First-principles data

the reaction Ru(dmbd)* → Ru(CH3C(CH2)C(CH2)CH2)* + H* on Ru(10-15) (dmbd: 2,3-dimethylbutadiene) was studied in RPBE//rev-vdW-DF2 (remark: the barrier may be too low, as DFT didn't follow the whole path), where its activation barrier from the adsorbed reactant equals 0.44 eV.
the dissociation of adsorbed CH2NH2 into adsorbed CH2NH and H on Si/Ti-terminated C54 TiSi2(131) (a < b < c setting) was studied in r²SCAN+rVV10//rev-vdW-DF2 (remark: the same calculation in rev-vdW-DF2 missed its lab check), where its activation barrier from the adsorbed reactant equals 1.01 eV.
Within rev-vdW-DF2, the reaction Mo(CH2CHCH2)Cp(CO)2* → Mo(CH2CHCH2)(CO)2* + (Cp)* on Mo(110) precovered with 11.4 H per nm² (supercell area of 1.75 nm²) (remark: this method missed its lab check on clean surfaces' barriers; an adsorbed state may be short-lived; a lower path may have been missed; only an estimate, as no saddle converged; DFT didn't follow the whole path) is found to have an activation barrier from the adsorbed reactant of 3.55 eV.
Within optB88-vdW//rev-vdW-DF2, the reaction Ir(cyclo[CCHCHCHCH])(C2H4)2* → Ir(C2H4)2* + cyclo[CCHCHCHCH]* on Ir(211) (remark: the same calculation in rev-vdW-DF2 missed its lab check; the barrier may be too low, as DFT didn't follow the whole path) is found to have an activation barrier from the adsorbed reactant of 0.66 eV.
dissociation of adsorbed SiCl3N(CH3)2 into SiCl2N(CH3)2* and Cl* on Si-terminated t-MoSi2(112) (tetragonal) was studied in r²SCAN+rVV10//rev-vdW-DF2 (remark: the same calculation in rev-vdW-DF2 missed its lab check; the saddle is mainly another motion than the bond's breaking), where its activation barrier from the adsorbed reactant equals 0.84 eV and its energy of the transition state relative to the gas-phase reactant equals -0.20 eV.
Within rev-vdW-DF2, the carbon-depositing step CCCC* → CCC* + C* on the (211) face of rhodium (remark: this method missed its lab check) is found to have an activation barrier from the adsorbed reactant of 1.15 eV.
H elimination from adsorbed cyclo[CH(SiH)CHCHCHCH] to adsorbed cyclo[CH(Si)CHCHCHCH] plus adsorbed H on the Si-terminated NiSi2(111) surface was studied in RPBE//rev-vdW-DF2, where its activation barrier from the adsorbed reactant equals 0.72 eV.
Within rev-vdW-DF2, bond scission in MoO2(NH2)* to give MoO2* and NH2* on a β-Mo2N(001) slab terminated by Mo and N atoms (remark: this method missed its lab check) is found to have an activation barrier from the adsorbed reactant of 0.66 eV.
Within rev-vdW-DF2, the reaction TaN* → Ta* + N* on N-terminated ε-TaN(10-11) (remark: this method missed its lab check; the barrier may be far too high, as the path may not begin at the reactant's lowest pose) is found to have an activation barrier from the adsorbed reactant of 1.68 eV.
Within RPBE//rev-vdW-DF2, CH3CH2CHC(a) → CH3CHCHC(a) + H(a) on the Al-terminated (001) face of θ-CuAl2 is found to have an activation barrier from the adsorbed reactant of 0.90 eV.
the decomposition of CH2CCHC(CH2)O* into CH2CCHCCH2* and O* over Ni/Si-terminated NiSi(010) (lattice constants ordered b < a < c) was studied in r²SCAN+rVV10//rev-vdW-DF2 (remark: the same calculation in rev-vdW-DF2 missed its lab check), where its activation barrier from the adsorbed reactant equals 1.16 eV.
Within r²SCAN+rVV10//rev-vdW-DF2, *WBr5 → *WBr4 + *Br over W(110) (remark: the same calculation in rev-vdW-DF2 missed its lab check; it probably has a faster way to split; further bonds break past the saddle) is found to have an activation barrier from the adsorbed reactant of 0.02 eV and an energy of the transition state relative to the gas-phase reactant of -6.73 eV.
the reaction OH* → H* + O* on Al-terminated Al3Ta(110) was studied in rev-vdW-DF2 (remark: this method missed its lab check), where its activation barrier from the adsorbed reactant equals 0.94 eV.
H elimination from adsorbed cyclo[CCHCHCHCH] to adsorbed cyclo[CCCHCHCH] plus adsorbed H on the Al-terminated RuAl(100) surface was studied in rev-vdW-DF2 (remark: this method missed its lab check), where its activation barrier from the adsorbed reactant equals 1.63 eV.
dissociation of adsorbed WF3 into WF2* and F* on Si-terminated t-WSi2(112) (tetragonal) was studied in rev-vdW-DF2 (remark: this method missed its lab check; further bonds break past the saddle), where its activation barrier from the adsorbed reactant equals 0.03 eV.
the surface reaction CH3CH2CH2_ads → CH3CHCH2_ads + H_ads on CoAl(110), Al/Co termination was studied in RPBE//rev-vdW-DF2, where its activation barrier from the adsorbed reactant equals 0.33 eV.
the reaction cyclo[C(CH2CH3)CH2CH2CH2CH2]* → cyclo[C(CH2CH3)CH2CH2CH2CH]* + H* on Ni-terminated δ-Ni2Si(100) (axes b < a < c) was studied in RPBE//rev-vdW-DF2, where its activation barrier from the adsorbed reactant equals 0.05 eV.
the reaction HCOO* → HCO* + O* on Ni(111) was studied in rev-vdW-DF2 (remark: this method missed its lab check), where its activation barrier from the adsorbed reactant equals 1.04 eV.
Within rev-vdW-DF2, the reaction Co(CH3C(O)CHC(CH2)O)(acac)2* → Co(acac)2* + CH3C(O)CHC(CH2)O* on Co/Si-terminated CoSi(100) (acac: acetylacetonate) (remark: this method missed its lab check; the barrier may be too low, as DFT didn't follow the whole path; the barrier may be far too high, as the path may not begin at the reactant's lowest pose) is found to have an activation barrier from the adsorbed reactant of 0.86 eV.
SiH2F* → SiHF* + H* on Ru/Si-terminated RuSi(110) with the CsCl structure was studied in r²SCAN+rVV10//rev-vdW-DF2 (remark: the same calculation in rev-vdW-DF2 missed its lab check), where its activation barrier from the adsorbed reactant equals 0.66 eV.
Within RPBE//rev-vdW-DF2, the reaction Rh(Cp)* → Rh(cyclo[CCHCHCHCH])* + H* on Al/Rh-terminated RhAl(110) is found to have an activation barrier from the adsorbed reactant of 1.65 eV.
Within optB88-vdW//rev-vdW-DF2, the reaction SiOC(CH3)(CHC(CH3)(O))* → acac* + Si* on Si-terminated MnP-type RhSi(011) (axes b < a < c) (acac: acetylacetonate) (remark: the same calculation in rev-vdW-DF2 missed its lab check) is found to have an activation barrier from the adsorbed reactant of 0.89 eV.
Within rev-vdW-DF2, the reaction Ti(HBr)NBr* → TiNBr* + HBr* on N/Ti-terminated TiN(100) (remark: this method missed its lab check; freeing the products takes more than this barrier; the barrier may be far too high, as the path may not begin at the reactant's lowest pose; only an estimate, as no saddle converged; a reactant or product has no intact minimum) is found to have an activation barrier from the adsorbed reactant of 0.25 eV.
the OC(O)C(O)CC(O)O* fragmentation step giving CC(O)C(O)O* + CO2* on an Cu(111) slab was studied in r²SCAN+rVV10//rev-vdW-DF2 (remark: the same calculation in rev-vdW-DF2 missed its lab check), where its activation barrier from the adsorbed reactant equals 0.86 eV.